Simulation summary

crystal	symmetry	system	experiment	functional	remark	electron affinity (EA) [eV]
orthorhombic SiP2	#55	sheet, thickness 1 layer	-	vdW-DF2	-	4.00
rhombohedral InGaSe2	#160	sheet, 2 monolayers	-	PBE+D3(BJ)	doubtful	4.67
orthorhombic GaAl4Sb5	#44	(100) surface, 6.5 Å thick film	-	PBE+D3(BJ)	-	4.61
monoclinic In2SeS	#8	sheet, 3 monolayers	-	PBE+D3(BJ)	-	3.99
Sb2Te3	Pnma	sheet, 2 layers	-	PBE+D4	-	4.06
AlH3	Pnnm	(010) surface, 11.0 Å film	-	DFT-PBEsol	-	3.44
monoclinic Ge2SiN4	#11	(010) surface, 4.5 Å thick film	-	DFT-PBE	-	5.46
zinc-blende GaSb	F-43m	(110) surface, 12.8 Å film	electron affinity 4.06 eV (single crystal, (110) face, photoelectric threshold minus gap)	HSE06@PBE	-	3.76